| Crystal | Symmetry | System | Method | Remark | Result |
|---|---|---|---|---|---|
| Si(100)-(2×1), with one H on each dimer atom | - | F atom (in F4S, which has no bond to the surface; bonded to S; F-S 1.56 Å; one of 2 alike) of reacted SF6 (split into F4S (with no bond to the surface) and 2 × F (on Si)), coverage 0.85 per nm² | PBEsol ΔSCF on r2SCAN+rVV10 geometries | its lab check passed, but had no case like this; other products may be lower; less sure, as electrons probably drifted into a level that the hole pulls down | F 1s core ionization energy (relative to the vacuum level of the surface with no adsorbate, calibrated using one experimental peak) 693.01 eV |
| Li2AuGa | F-43m | - | r2SCAN meta-GGA | not checked against measurements | total Fermi surface area, summed over both spins 34.1 Å⁻²; average carrier speed at the Fermi level 11.3 ×10⁵ m/s; N(EF) 0.284 states/(eV atom) |